Calculated properties

We ran Boltzmann equation in r2SCAN on SrCaSn (Pnma) and found that its r2SCAN BTE coherent share of κ_lat at 300 K is 5.41 %, its max/min LTC anisotropy at 300 K (DFT-r2SCAN + BTE) is 1.18, its minimum principal component of κph(300 K) from the BTE at the r²SCAN level is 1.87 W/(m·K), its ⟨Γ/ω⟩ (phonon BTE, r2SCAN, 300 K) is 1.33 % and its r2SCAN direction-averaged lattice thermal conductivity κL at 300 K is 2.02 W/(m·K).
We ran Boltzmann equation in r2SCAN on sodium zinc orthosilicate (Pc, no. 7) and found that its r2SCAN BTE coherent share of κ_lat at 300 K is 6.72 %, its max/min LTC anisotropy at 300 K (DFT-r2SCAN + BTE) is 1.60, its minimum principal component of κph(300 K) from the BTE at the r²SCAN level is 4.21 W/(m·K), its ⟨Γ/ω⟩ (phonon BTE, r2SCAN, 300 K) is 2.57 %, its average κL at 300 K (BTE, r2SCAN) is 5.36 W/(m·K) and its r²SCAN κl,avg at T = 300 K and grain size d = 20 nm is 2.08 W/(m·K).
We ran Boltzmann equation in r2SCAN+rVV10 on N2WY (Pnma, no. 62) and found that its r2SCAN BTE coherent share of κ_lat at 300 K is 0.89 % and its ⟨Γ/ω⟩ (phonon BTE, r2SCAN, 300 K) is 0.46 %.
When ordered ZnTe0.75Se0.25 (R3m, no. 160) is calculated with Boltzmann equation in r2SCAN, the r2SCAN BTE coherent share of κ_lat at 300 K is 2.00 %, the max/min LTC anisotropy at 300 K (DFT-r2SCAN + BTE) is 1.10, the minimum principal component of κph(300 K) from the BTE at the r²SCAN level is 9.28 W/(m·K), the ⟨Γ/ω⟩ (phonon BTE, r2SCAN, 300 K) is 1.20 % and the r2SCAN direction-averaged lattice thermal conductivity κL at 300 K is 9.91 W/(m·K).
When tetraindium tritelluride (Pnnm, no. 58) is calculated with Boltzmann equation in r2SCAN+rVV10, the r2SCAN BTE coherent share of κ_lat at 300 K is 17.00 %, the max/min LTC anisotropy at 300 K (DFT-r2SCAN + BTE) is 1.84, the minimum principal component of κph(300 K) from the BTE at the r²SCAN level is 0.49 W/(m·K), the ⟨Γ/ω⟩ (phonon BTE, r2SCAN, 300 K) is 3.60 % and the average lattice thermal conductivity at 300 K (r2SCAN+rVV10) is 0.67 W/(m·K).
When K3AuS2 (R-3c) is calculated with Boltzmann equation in r2SCAN, the r2SCAN BTE coherent share of κ_lat at 300 K is 8.51 %, the max/min LTC anisotropy at 300 K (DFT-r2SCAN + BTE) is 1.36, the minimum principal component of κph(300 K) from the BTE at the r²SCAN level is 1.44 W/(m·K), the ⟨Γ/ω⟩ (phonon BTE, r2SCAN, 300 K) is 3.17 % and the r2SCAN direction-averaged lattice thermal conductivity κL at 300 K is 1.6 W/(m·K).
We ran Boltzmann equation in r2SCAN on beta-pentalithium aluminate and found that its r2SCAN BTE coherent share of κ_lat at 300 K is 7.74 %, its max/min LTC anisotropy at 300 K (DFT-r2SCAN + BTE) is 1.35, its minimum principal component of κph(300 K) from the BTE at the r²SCAN level is 7.70 W/(m·K), its ⟨Γ/ω⟩ (phonon BTE, r2SCAN, 300 K) is 2.32 % and its r2SCAN direction-averaged lattice thermal conductivity κL at 300 K is 9.07 W/(m·K).
When AsGaMg2N4 (Pmn21, no. 31) is calculated with Boltzmann equation in r2SCAN, the r2SCAN BTE coherent share of κ_lat at 300 K is 0.38 %, the max/min LTC anisotropy at 300 K (DFT-r2SCAN + BTE) is 1.46, the minimum principal component of κph(300 K) from the BTE at the r²SCAN level is 45.55 W/(m·K), the ⟨Γ/ω⟩ (phonon BTE, r2SCAN, 300 K) is 0.52 %, the average κL at 300 K (BTE, r2SCAN) is 59.09 W/(m·K) and the r²SCAN κl,avg at T = 300 K and grain size d = 20 nm is 9.16 W/(m·K).
When AlO3Si (P-31m, no. 162) is calculated with Boltzmann equation in r2SCAN, the r2SCAN BTE coherent share of κ_lat at 300 K is 1.02 %, the max/min LTC anisotropy at 300 K (DFT-r2SCAN + BTE) is 1.50, the minimum principal component of κph(300 K) from the BTE at the r²SCAN level is 45.72 W/(m·K), the ⟨Γ/ω⟩ (phonon BTE, r2SCAN, 300 K) is 0.54 % and the r2SCAN direction-averaged lattice thermal conductivity κL at 300 K is 61.0 W/(m·K).
We ran Boltzmann equation in r2SCAN on AsMgPSn (I212121, no. 24) and found that its r2SCAN BTE coherent share of κ_lat at 300 K is 0.58 %, its max/min LTC anisotropy at 300 K (DFT-r2SCAN + BTE) is 1.08, its minimum principal component of κph(300 K) from the BTE at the r²SCAN level is 12.81 W/(m·K), its ⟨Γ/ω⟩ (phonon BTE, r2SCAN, 300 K) is 0.79 % and its r2SCAN direction-averaged lattice thermal conductivity κL at 300 K is 13.4 W/(m·K).
We ran Boltzmann equation in r2SCAN on ilmenite-type zinc metastannate and found that its r2SCAN BTE coherent share of κ_lat at 300 K is 4.73 %, its max/min LTC anisotropy at 300 K (DFT-r2SCAN + BTE) is 1.29, its minimum principal component of κph(300 K) from the BTE at the r²SCAN level is 5.88 W/(m·K), its ⟨Γ/ω⟩ (phonon BTE, r2SCAN, 300 K) is 2.28 % and its average κL at 300 K (BTE, r2SCAN) is 7.03 W/(m·K).
When cubic europium difluoride is calculated with Boltzmann equation in r2SCAN, the r2SCAN BTE coherent share of κ_lat at 300 K is 2.60 % and the ⟨Γ/ω⟩ (phonon BTE, r2SCAN, 300 K) is 3.37 %.